α-cristobalite SiO₂(101) slab with single (Q3) silanols at a coverage of 4.9 nm⁻², N atom (in C7H12HfNO2; bonded to 2 C and Hf; accepting an H bond from O) of the adsorbed product of the step O-Hf(C5H5)(NMe2)2* + H2O2 → O-Hf(C5H5)(NMe2)(OOH)* + HNMe2 (earlier: HfCp(NMe2)3 binds at O-H and loses NMe2 as HNMe2), surface coverage 0.61 nm⁻²; r2SCAN ΔSCF on r2SCAN+rVV10 geometries (remark: its lab check passed, but had no case like this; the product may have lower forms); N 1s core-level binding energy (CLBE, from the surface's pre-adsorption vacuum level, aligned to one measured peak): 403.22 eV
β-Si₃N₄(0001) slab terminated by 6.0 NH₂ and 6.0 NH per square nanometer of surface, N atom (in Cl2H3HfN2; bonded to 2 H, N and Hf) of the adsorbed product of the step N-HfCl3* + N2H4 → N-HfCl2(NHNH2)* + HCl (earlier: HfCl4 binds at N-H and loses Cl as HCl), surface coverage 0.67 nm⁻²; PBEsol ΔSCF on r2SCAN+rVV10 geometries (remark: its lab check passed, but had no case like this; the product may have lower forms); N 1s core-level binding energy (CLBE, from the surface's pre-adsorption vacuum level, aligned to one measured peak): 404.24 eV; ΔBE(N 1s) vs. the substrate peak: 3.69 eV